Simulation summary

1. trivalent silicon defect bonded to three carbon atoms near the interface of SiO2 on the polar faces of 4H-SiC, 0.8 Å into the 4H-SiC from interface 1, the Si face, (0001), of 4H-SiC against SiO2: TASK (remark: one site in one model; the same calculation in HSE06 failed its lab check) transition level above valence band of 4H-SiC (+1/0) 1.47 eV
2. O vacancy near the (0001)-oriented 4H-SiC/Al2O3 interface, 5.9 Å into the amorphous Al2O3 from interface 1, the Si face, (0001), of 4H-SiC against Al2O3, at a site bonded to 3 Al: r²SCAN (remark: one site in one model; a metastable level in HSE06; includes a wider rearrangement of the stack; not converged with the cell's size; the same calculation in HSE06 missed its lab check) transition level above valence band of 4H-SiC (+1/0) 1.15 eV